{"formula": "amorphous Al₂O₃ with 7.2 OH groups/nm²", "case": "surface Al atom (bonded to 5 O, and to O of the adsorbate; 1.9 Å below the adsorbate-free surface's top heavy atom) beside intact adsorbed acetone, adsorbed at a surface density of 0.90 × 10¹⁴ per cm²", "xc": "r2SCAN ΔSCF on r2SCAN+rVV10 geometries", "remark": "one small patch, and a learned potential made the glass; the surface is metastable, as it has a lower form", "ΔBE(Al 2p3/2) vs. the substrate peak [eV]": 0.69, "initial-state contribution to the Al 2p3/2 core-level shift relative to the substrate peak [eV]": 0.57, "screening component of the substrate-referenced aluminum 2p3/2 binding-energy shift [eV]": 0.12}